ωB97M-V//r²SCAN+rVV10 run on SiH2I2 on the pristine bixbyite Y2O3 (111) surface, coverage 0.52 per nm², reacted: split into SiH2I (on O and Y) and I (on Y), 1 I-Si bond opened (remark: not checked against measurements; other products may be lower) finished: reactive adsorption energy E_ads vs. gas-phase adsorbate (more negative = stronger binding) = -4.65 eV
rev-vdW-DF2//r²SCAN+rVV10 run on HfCp(NMe2)3 adsorbed on α-quartz SiO2(0001) with 9.7 geminal silanols per nm², coverage 0.70 per nm², reacted: HfC11H25N3 (with H2 from the surface, on O) (remark: the same calculation in r2SCAN+rVV10 missed its lab check; other products may be lower) finished: reactive adsorption energy E_ads vs. gas-phase adsorbate (more negative = stronger binding) = -1.80 eV
r²SCAN+rVV10 run on butanal adsorbed on amorphous Si3N4 with 4.3 NH2 and 4.3 NH per nm², coverage 0.86 per nm², reacted: its O on 1 Si, 1 of its C on 1 N, inserted into a surface bond, and in the surface 1 Si-N bond opened (remark: not checked against measurements; one small patch, and a learned potential made the glass; the surface is metastable, as it has a lower form; other products may be lower) finished: reactive adsorption energy E_ads vs. gas-phase adsorbate (more negative = stronger binding) = -1.65 eV
ωB97M-V//r²SCAN+rVV10 run on CO adsorbed on H-terminated Si(100)-(2×1) with one H per dimer atom, coverage 0.85 per nm², reacted: its C on 2 Si, inserted into a surface bond, and in the surface 1 Si-Si bond opened (remark: not checked against measurements; other products may be lower) finished: reactive adsorption energy E_ads vs. gas-phase adsorbate (more negative = stronger binding) = 0.07 eV
ωB97M-V//r²SCAN+rVV10 run on CF2 on the chlorinated monoclinic HfO2 (-111) surface (Cl: 2.3 terminal, 6.9 bridging per nm²), coverage 0.76 per nm², reacted: split into CFCl (with Cl from the surface, on Hf) and F (on Hf), 1 C-F bond opened (remark: not checked against measurements; other products may be lower) finished: reactive adsorption energy E_ads vs. gas-phase adsorbate (more negative = stronger binding) = -0.69 eV
rev-vdW-DF2//r²SCAN+rVV10 run on SiH3Cl on a clean germanium (100) surface, p(2×2) reconstruction with asymmetric (buckled) dimers, coverage 0.78 per nm², reacted: split into SiH3 (on Ge) and Cl (on Ge), 1 Si-Cl bond opened (remark: the same calculation in r2SCAN+rVV10 missed its lab check; other products may be lower) finished: reactive adsorption energy E_ads vs. gas-phase adsorbate (more negative = stronger binding) = -1.21 eV
r²SCAN+rVV10 run on GeH2 on clean Cu(111), coverage 1.14 per nm², reacted: split into Ge (on Cu) and 2 × H (on Cu), 2 Ge-H bonds opened (remark: this method missed its lab check; other products may be lower) finished: reactive adsorption energy E_ads vs. gas-phase adsorbate (more negative = stronger binding) = -3.27 eV
rev-vdW-DF2 run on MoO2Cl2 on bare TiN(111) (Ti termination), coverage 1.08 per nm², reacted: split into MoO2Cl (on Ti) and Cl (on Ti), 1 Mo-Cl bond opened (remark: the same calculation in r2SCAN+rVV10 missed its lab check; other products may be lower) finished: reactive adsorption energy E_ads vs. gas-phase adsorbate (more negative = stronger binding) = -9.08 eV
vdW-DF2 run on HF adsorbed on Mo(110), with half a layer of O in threefold hollows (2×1), coverage 0.89 per nm², reacted: split into F (on Mo) and H (on Mo), 1 F-H bond opened (remark: not checked against measurements; other products may be lower) finished: reactive adsorption energy E_ads vs. gas-phase adsorbate (more negative = stronger binding) = -1.18 eV
rev-vdW-DF2//r²SCAN+rVV10 run on SiH2(NEt2)2 adsorbed on bare anatase TiO2(101), coverage 0.52 per nm², reacted: its Si on 1 O, rearranged, and in the adsorbate 1 Si-H bond opened and 1 N-H bond formed (remark: not checked against measurements; electrons probably enter the slab's conduction band, so it's sensitive to the cell and method; other products may be lower) finished: reactive adsorption energy E_ads vs. gas-phase adsorbate (more negative = stronger binding) = -2.02 eV
vdW-DF2 run on SiH3/NiSi(010), clean surface, Pnma setting (b shortest), coverage 0.89 per nm², reacted: split into SiH2 (on Ni and Si) and H (on Si), 1 Si-H bond opened (remark: not checked against measurements; the thin slab distorts; the surface is metastable, as it has a lower form; other products may be lower) finished: reactive adsorption energy E_ads vs. gas-phase adsorbate (more negative = stronger binding) = -2.49 eV
vdW-DF2 run on MeCHO adsorbed on bare Ru(0001), coverage 0.99 per nm², reacted: split into C2H3O (on Ru) and H (on Ru), 1 C-H bond opened (remark: the same calculation in r2SCAN+rVV10 missed its lab check; other products may be lower) finished: reactive adsorption energy E_ads vs. gas-phase adsorbate (more negative = stronger binding) = -0.91 eV
ωB97M-V//r²SCAN+rVV10 run on SiCl4 adsorbed on bare α-Al2O3(0001), coverage 0.73 per nm², reacted: split into SiCl3 (on Al and O) and Cl (on Al), 1 Si-Cl bond opened (remark: not checked against measurements; other products may be lower) finished: reactive adsorption energy E_ads vs. gas-phase adsorbate (more negative = stronger binding) = -2.27 eV
ωB97M-V//r²SCAN+rVV10 run on B2H6 on amorphous InGaZnO4 with 6.9 OH/nm², coverage 0.86 per nm², reacted: split into B2H5 (on O) and H (on Ga), 1 B-H bond opened (remark: not checked against measurements; one small patch, and a learned potential made the glass; the surface is metastable, as it has a lower form; other products may be lower) finished: reactive adsorption energy E_ads vs. gas-phase adsorbate (more negative = stronger binding) = -1.51 eV
rev-vdW-DF2 run on HfCp2Cl2 adsorbed on bare W(110), coverage 0.88 per nm², reacted: split into HfC10H9Cl (on W), H (on W) and Cl (on W), 1 Hf-Cl and 1 C-H bonds opened (remark: the same calculation in r2SCAN+rVV10 missed its lab check; other products may be lower) finished: reactive adsorption energy E_ads vs. gas-phase adsorbate (more negative = stronger binding) = -3.53 eV
RPBE-D3//r²SCAN+rVV10 run on SiCl4 on clean β-Ga2O3(010), coverage 0.73 per nm², reacted: split into SiCl2 (on O) and 2 × Cl (on Ga), 2 Si-Cl bonds opened (remark: not checked against measurements; the surface is metastable, as it has a lower form; other products may be lower) finished: reactive adsorption energy E_ads vs. gas-phase adsorbate (more negative = stronger binding) = -4.30 eV